First-principles data

gaseous ZrCl3(OAc)⁻, doublet, anion of: (acetato)trichlorozirconium | ωB97X-D3(BJ) | smallest Cl-Zr-O angle: 86 degrees | largest Cl-Zr-O angle: 143 degrees | O-Zr-O angle: 58 degrees